Calculated properties

Task: estimate the DFT (PBEsol) result for ordered Zr0.5Ti0.5Si(100) in P2_1/m, monoclinic (10.3 Å thick).
Answer: density of states within about 0.2 eV of the Fermi level 0.579 states/eV per atom

Task: estimate the DFT (PBEsol) result for CuNi3Pt2(001) in P2/m, monoclinic (18.7 Å thick).
Answer: density of states within about 0.2 eV of the Fermi level 1.769 states/eV per atom

Q: What does HSE06@PBE give for a two-dimensional structure of Bi3SbTe6 in Pm, monoclinic (2-layer stack)?
A: The computed smallest direct gap is 0.804 eV.

Q: What does TPSS give for a sheet of BN in Fmm2 (1 layer)?
A: The computed band gap is 4.81 eV.
As measured, BN (hexagonal, P63/mmc) has a band gap of 5.9 eV (monolayer, 298 K, approximate value).

Q: What does PBE+D3(BJ) give for Sn2HgAu9(100) in C2, monoclinic (13.1 Å thick)?
A: The density of states within about 0.2 eV of the Fermi level is 0.301 states/eV per atom.

Task: estimate the r2SCAN+rVV10 result for vanadium substituting for Ti in TiO2 in Pnma, orthorhombic (1 out of 8).
Answer: net spin moment of the cell 1 μB and largest spin moment on one atom 0.926 μB

Q: What does rev-vdW-DF2 give for NiClI in R3m?
A: The lattice constant a is 3.713 Å, the lattice constant c is 18.07 Å, the density is 5.104 g/cm³, the mean distance to the nearest neighbour is 2.539 Å and the mean spacing of the layers is 6.024 Å.

Q: What does DFT (PBE) give for Sb substituting for Se (Sb_{Se}) in LuRbSe2 in R-3m, rhombohedral (1 out of 14)?
A: The net spin moment of the cell is 0.998 μB and the largest spin moment on one atom is 0.227 μB.